cubic CdSe (110)/chalcopyrite CuAlTe2 (110) was studied in r²SCAN+rVV10 with HSE06 band edges, where its VBO (film relative to the substrate) equals -0.89 eV.
Within hybrid DFT (HSE06), cubic InAs (110)/tetragonal InGaSb2 (100) [zincblende (110)] (remark: not checked against measurements) is found to have a VBO (film relative to the substrate) of -0.72 eV and a CBO (film relative to the substrate) of -0.54 eV.
orthorhombic BiF3 (101)/hexagonal MnTe (0001) was studied in r²SCAN+rVV10 with HSE06 band edges, where its VBO (film relative to the substrate) equals -4.46 eV.
Within r²SCAN+rVV10 with HSE06 band edges, SiC (111)A (F-43m)/cubic GaN (111)B, fit 4 (remark: not checked against measurements) is found to have a VBO (film relative to the substrate) of 1.17 eV and a CBO (film relative to the substrate) of 0.39 eV. In the lab, the interface of SiC with GaN shows a valence band offset of 1.02 eV (in size, on 6H-SiC, type-II) and a conduction band offset of 0.62 eV (in size, on 6H-SiC, type-II).